Simulation summary

Formula  Space group  Functional  Remark  Theoretical band gap [eV]
palladium platinum nickel boride (PdPtNi4B2)  Amm2  HSE06  doubtful: it relaxed to a cell whose proportions differ from the given one's by over 8%  0.0